First-principles data

Within DFT (PBEsol), GaAl6N7 in R3m (+1% biaxial strain in the (0001) plane) is found to have a V/N of 10.8 Å³ per atom.

Within MACE-MPA-0 (machine-learned potential), N3TiVZr in No. 156 (-3% biaxial strain parallel to (11-20)) is found to have a V/N of 9.8 Å³ per atom.